First-principles data

HSE06 hybrid DFT run on monoclinic Sn₂Ge₃ (#5), bismuth substitutional on tin (BiSn) (next to 2 Ge and 2 Sn), substituted fraction x = 1/12 finished: substitution energy E_sub = 0.9 eV
r2SCAN+D3(BJ)-ATM+SOC run on tetragonal YPtCuGa₂ (#129), zirconium substitutional on yttrium (ZrY), substituted fraction x = 1/6 (remark: doubtful: it includes the strain energy of another functional's geometry) finished: substitution energy E_sub = 1.1 eV
BEEF-vdW run on monoclinic Hg₅SeTe₄ (#8), cadmium substitutional on mercury (CdHg) (site 5 of 5), substituted fraction x = 1/15 (remark: doubtful: it includes the strain energy of another functional's geometry) finished: substitution energy E_sub = -0.8 eV
PET-OMAD-S (machine-learned potential) run on tetragonal LaIrPdAs₂ (#129), zirconium substitutional on lanthanum (ZrLa), substituted fraction x = 1/8 finished: substitution energy E_sub = 2.1 eV
DFT (PBEsol) run on hexagonal WAl₅ (#182), iridium substitutional on tungsten (IrW), substituted fraction x = 1/8 (remark: doubtful) finished: substitution energy E_sub = -0.7 eV
DFT (PBEsol) run on Bi4Si3O12 (I-43d), Ti substituting for Bi, 1 in 8 finished: substitution energy E_sub = -2.4 eV
vdW-DF2 run on monoclinic Ra₃Mg₂Sb₄ (#12), tin substitutional on antimony (SnSb) (3-fold site), substituted fraction x = 1/16 (remark: doubtful: it includes the strain energy of another functional's geometry) finished: substitution energy E_sub = 1.4 eV
PET-MAD-S 1.6 (machine-learned potential) run on SnGe5Te6 (Pm), Sb substituting for Ge (site 3 of 3), 1 in 10 finished: substitution energy E_sub = 0.2 eV
DFT (PBEsol) run on monoclinic Cu₂HgSnSSe₃ (#8), gallium substitutional on tin (GaSn), substituted fraction x = 1/4 finished: substitution energy E_sub = -0.5 eV
r2SCAN meta-GGA run on hexagonal AuAl (#187), germanium substitutional on aluminum (GeAl), substituted fraction x = 1/12 finished: substitution energy E_sub = 1.1 eV
r2SCAN+rVV10 run on α-manganese molybdate (#12), cobalt substitutional on manganese (CoMn) (site 2 of 2), substituted fraction x = 1/4 (remark: not the ground state) finished: substitution energy E_sub = 2.0 eV
MACE-MPA-0+D3(BJ) (machine-learned potential) run on trigonal W₂S₃Se (#156), chlorine substitutional on selenium (ClSe), substituted fraction x = 1/4 finished: substitution energy E_sub = 0.2 eV
r2SCAN meta-GGA run on 1T-tantalum(IV) sulfide (#164), vanadium substitutional on tantalum, substituted fraction x = 1/9 (remark: doubtful: it includes the strain energy of another functional's geometry) finished: substitution energy E_sub = -0.2 eV
DFT (PBEsol) run on hexagonal gallium sesquisulfide (#169), tellurium substitutional on gallium (TeGa) (site 1 of 2), substituted fraction x = 1/12 finished: substitution energy E_sub = 2.8 eV
DFT (PBEsol) run on In6GaN7 (R-3), Hg substituting for In, 1 in 12 finished: substitution energy E_sub = 2.7 eV
HSE06 hybrid DFT run on monoclinic Ni₃GeS₂Se₂ (#5), gold substitutional on nickel (AuNi) (site 2 of 2), substituted fraction x = 1/12 (remark: doubtful: it includes the strain energy of another functional's geometry) finished: substitution energy E_sub = 0.8 eV
PET-OMat-S (machine-learned potential) run on monoclinic Ga₄P₃As (#6), sulfur substitutional on phosphorus (SP) (site 5 of 6), substituted fraction x = 1/12 finished: substitution energy E_sub = 0.0 eV
DFT (PBEsol) run on orthorhombic Y₂Pd₄GaSn₃ (#21), platinum substitutional on palladium (PtPd) (site 2 of 3), substituted fraction x = 1/12 finished: substitution energy E_sub = 0.0 eV
TM run on triclinic NaAuPbTe₂ (#2), scandium substitutional on lead (ScPb), substituted fraction x = 1/6 (remark: doubtful: it includes the strain energy of another functional's geometry) finished: substitution energy E_sub = -1.3 eV
HSE06 hybrid DFT run on tetragonal LaZnAl₂Si (#107), hafnium substitutional on lanthanum (HfLa), substituted fraction x = 1/9 finished: substitution energy E_sub = 2.8 eV
HSE06 hybrid DFT run on Zn2SiO4-V (Imma), Au substituting for Si, 1 in 4 (remark: doubtful: it includes the strain energy of another functional's geometry) finished: substitution energy E_sub = 12.1 eV
TM run on cubic CrMn₂Si (#225), cadmium substitutional on manganese (CdMn), substituted fraction x = 1/16 (remark: doubtful: it includes the strain energy of another functional's geometry) finished: substitution energy E_sub = 3.8 eV
PET-OMAD-S (machine-learned potential) run on tetragonal SrRuIrSi₂ (#119), silver substitutional on ruthenium (AgRu), substituted fraction x = 1/5 finished: substitution energy E_sub = 1.5 eV
DFT (PBEsol) run on Ti2Mo6CN3 (C2), P substituting for N (next to 6 Mo), 1 in 9 finished: substitution energy E_sub = 2.9 eV
HSE06 hybrid DFT run on tetragonal La₇Bi₃N₂ (#139), indium substitutional on bismuth (InBi) (9-fold site), substituted fraction x = 1/6 (remark: doubtful: it includes the strain energy of another functional's geometry) finished: substitution energy E_sub = 1.1 eV
DFT (PBEsol) run on D019 Ti3In (P63/mmc), Pt substituting for In, 1 in 6 finished: substitution energy E_sub = -0.6 eV
r2SCAN meta-GGA run on trigonal Hf₃Sn₂S₂Se₈ (#164), lead substitutional on tin (PbSn), substituted fraction x = 1/6 (remark: doubtful: it includes the strain energy of another functional's geometry) finished: substitution energy E_sub = 1.1 eV
optB88-vdW run on L12 Pt3In (Pm-3m), V substituting for In, 1 in 8 (remark: doubtful: it includes the strain energy of another functional's geometry) finished: substitution energy E_sub = -0.9 eV
r2SCAN meta-GGA run on L12 PtNi3 (Pm-3m), Au substituting for Ni, 1 in 24 finished: substitution energy E_sub = 0.7 eV
DFT (PBEsol) run on monoclinic Pt₂Te₃ (#12), aluminum substitutional on platinum (AlPt) (next to 3 Pt and 3 Te), substituted fraction x = 1/12 finished: substitution energy E_sub = 0.3 eV
DFT (PBEsol) run on orthorhombic CuHg₂InS₄ (#31), silicon substitutional on indium (SiIn), substituted fraction x = 1/4 finished: substitution energy E_sub = 0.8 eV
SevenNet-0 (machine-learned potential) run on TiGe3O8 (Pmmm), Ga substituting for Ge (site 2 of 3), 1 in 9 finished: substitution energy E_sub = 0.7 eV